Formula, Symmetry, Case, Theory, Remark, Result, lab value
L21 AlCo2Ti, -, "tantalum replacing titanium, 1 in 8", optB88-vdW, -, density of states N(E) averaged over approximately EF ± 0.4 eV 0.578 states/eV per atom; spin polarization near the Fermi level 41.20 %; net spin magnetisation per cell 9.022 μ_B; maximum atom-resolved spin moment 0.642 μ_B, -
InIrHf, "P-62m, No. 189", "neutral vacancy on the hafnium sublattice, 27-atom cell, from the pure elements", HSE, doubtful: it includes the strain energy of another functional's geometry, energy of formation 3.95 eV, -
SnTi3, -, "thin (110)-oriented layer, about 10 Å thick, with Si for the outermost Sn", PBEsol+DMFT, -, largest long-lived d-shell local moment in the paramagnetic state 0.407 μ_B; largest instantaneous d-electron local moment 1.720 μ_B; QP mass enhancement 1.291, -
Al3Fe4Ta (1 1 0), "P4/mmm, No. 123", 4.1 Å film, HSE, -, theoretical electronic band gap 0.00 eV, -
W4MoS10, R3m, "neutral W vacancy (site 4 of 4), 45-atom cell, from the pure elements", r2SCAN+D3(BJ)-ATM, -, energy of formation 6.09 eV, -
TiCeGe (1 0 0), "P4/nmm, No. 129", 10.0 Å film, GGA-PBEsol, -, magnetization M 0.22 Bohr magnetons per atom, -
Rh2CaSi2, "I4/mmm, No. 139", -, PBEsol+DMFT, -, largest long-lived d-shell local moment in the paramagnetic state 0.031 μ_B; largest instantaneous d-electron local moment 1.139 μ_B; QP mass enhancement 1.041, -
B1 CdSe, -, -, HSE12s, -, theoretical largest energy gap near the Fermi level 0.477 eV; theoretical ε(lowest unoccupied) − ε(highest occupied) 0.477 eV, CdSe (phase not stated): band gap 1.7 eV (bulk macrocrystals)